- originally bare monoclinic HfO$_2$($\bar{1}$11) on which O has been replaced by 2 F at 5.3 per nm², recoil ejection of HfF4 from the surface, outward-normal kick to the whole HfF$_4$ group incl. shared ligands, 3 Hf-O, 1 Hf-F and 4 F-Hf bonds to the surface, Hf 1.86 Å below the highest atom, 1.31 nm² cell, 0 K: r2SCAN meta-GGA mean length of its Hf-O bonds to the surface (before the kick) 2.17 Å, length of its Hf-F bond to the surface (before the kick) 2.45 Å, mean length of its F-Hf bonds to the surface (before the kick) 2.14 Å, mean Hf-F bond length within the group (before the kick) 2.13 Å, total Bader charge of the group (before the kick) -0.13 e, Bader charge of the kicked Hf (before the kick) 2.74 e